When the neutral Znᵢ defect in La₂Pd₅Zn₂ (No. 123) (36-atom cell, from the pure elements) is calculated with HSE06 (remark: doubtful: it includes the strain energy of another functional's geometry), the energy of formation is 0.94 eV. We ran r2SCAN-L on CaRuCoSi2 (I-4m2) and found that its density of states within about 0.4 eV of the Fermi energy is 0.494 states/eV per atom. When the (010) surface of Ga2AlB2As5 (Cm) (5.6 Å film) is calculated with PBEsol, the E_vac − E_VBM is 5.19 eV. When the (010) face of AlPd₂Sr (No. 59) (6.9 Å film) is calculated with mBEEF, the calculated bandgap is 0.00 eV.